First-principles data

Crystal, Space group, System, Functional, Remark, Result, measured
Co2PdZn2, I4/mmm, -, r²SCAN, -, formation energy from the elements -0.22 eV per atom, -
Sr3Si2O7, #139, -, r²SCAN, -, bulk modulus B 167 GPa, -
TiS, P-6m2, -, r²SCAN, -, bulk modulus B 149 GPa, -
SrGa2Sn3, P42/mmc, -, r²SCAN, -, V/N 29.3 Å^3/atom, -
BeBr2, Pbcm, -, rev-vdW-DF2, -, formation energy from the elements -1.00 eV per atom, BeBr2 (Ibam): formation enthalpy = -88.4 kcal/mol (298 K)
CoMnZr2Si2, #11, -, r²SCAN, -, theoretical bandgap energy 0.00 eV, -
Ni4CoGeO8, F-43m, -, r²SCAN+U, -, V/N 9.9 Å^3/atom, -
Mo4Al2O9, #165, transition: Néel, "HSE06 fit to orders, Monte Carlo", -, T_N from exchange constants fitted to HSE06 energies of spin configurations 1250 K, -
Ir5Ta3Sc2, #10, -, r²SCAN, -, magnetization M 0.00 μ_B/atom, -
TiRhS3, #143, -, r²SCAN+rVV10, the magnetic order is undecided, highest magnetic moment on any atom 0.20 μB; μ_0M 0.01 T; unsigned degree of spin polarisation at E_F 7 %; E(lowest non-FM order) − E(FM) 0.0 meV per magnetic atom, -
Zr3Fe3Ga2Si, P-62m, -, r²SCAN, -, magnetization M 0.00 μ_B/atom, -
Fe4TaTi3Sb4, #215, "double counting: fixed, bands: pbesol, kelvin: 600", "PBEsol+DMFT at 600 K with a fixed double counting, paramagnetic", -, "paramagnetic DMFT band gap 0.0 eV; correlation-induced mass enhancement calculated with DMFT 1.79; γ per formula unit (DMFT) 95.3 mJ/(mol K²); largest long-time local moment (z component, paramagnetic DMFT) 0.76 μB; maximum instantaneous local moment along a single axis (DMFT) 1.81 μB", -
Ni2SbP, #62, -, r²SCAN+rVV10, -, ρ_calc 7.66 g/cm3; E_compound − E_competing phases 43 meV atom⁻¹; atomization energy per atom 4.40 eV per atom; density of states at the Fermi energy 0.49 per eV per atom, -
Cu5SeS4, R-3m, -, r²SCAN+rVV10, -, formation energy from the elements -0.26 eV per atom, -
RuPoBr6, #162, -, r²SCAN+rVV10, -, ρ_calc 5.32 g/cm3; E_compound − E_competing phases 57 meV atom⁻¹; atomization energy per atom 2.65 eV per atom, -
CrSi2O5, #12, transition: Néel, HSE06 fit to orders, -, "T_N^MF (HSE06, energy mapping) 660 K; Curie–Weiss temperature Θ_CW from a spin-model fit to HSE06 energies of magnetic orders -739 K; spin-wave bandwidth (HSE06, total-energy mapping) 84 meV; spin-wave speed c from a spin model fitted to HSE06 energies of magnetic orderings 32.9 km/s", -